Computed values

compound	symmetry	theory	density of states within about 0.4 eV of the Fermi level [states/eV per atom]
Ta3NbPt4	Fmm2	DFT-LDA	0.777